ordered In0.5Al0.5Te [#8] by rVV10 => density ρ 5.032 g/cc, mean NN distance 2.812 Å, cell length a 7.011 Å, cell parameter along the b axis 12.47 Å, length of lattice vector c 6.944 Å, lattice parameter β (conventional cell) 120.3 degrees
Zr2Pt2GaP (zirconium platinum gallium phosphide) [#122] by HISS => calculated minimum direct energy gap 1.607 eV